{"formula": "kagome potassium vanadium antimonide", "xc": "PBEsol+DMFT", "largest lasting moment of a d shell in the paramagnet [μB]": 0.321, "largest instantaneous moment of a d shell [μB]": 1.909}